{"formula": "bare TiN(100)", "case": "surface Ti atom (bonded to 5 N, and to C of the adsorbate; 0.1 Å above the adsorbate-free surface's top heavy atom; one of 2 alike) beside the adsorbed product of the step ZnEt* → Zn* + Et* (earlier: ZnEt2 dissociates at its bond to Et), coverage 0.86 per nm²", "xc": "r2SCAN+rVV10", "remark": "the product may have lower forms", "shortest Ti-N bond distance [Å]": 2.12, "maximum bond distance r_max(Ti–N) [Å]": 2.27, "d(Ti–C_ads) [Å]": 2.17}